## single manganese atom substituted into the ruthenium lattice 2.1 Å beneath the (0001) face
RPBE on rescaled rev-vdW-DF2 geometries results
remark: the same calculation in rev-vdW-DF2 missed its lab check on pure metals
substitutional incorporation energy of an isolated Mn atom, with the displaced Ru placed in solid Ru: -3.40 eV
energy of the impurity at this site relative to the same kind of site 4.2 Å deep (negative means more stable here): -0.21 eV